NiSb on a BP (110) substrate; r²SCAN with HSE06 band edges (remark: this method failed a lab check: a barrier's change between two contacts on one III–V crystal; this method failed a lab check: a barrier's change between two nitrides or other such compounds on Si or Ge); n-type barrier height: 1.02 eV; p-type barrier height: 0.929 eV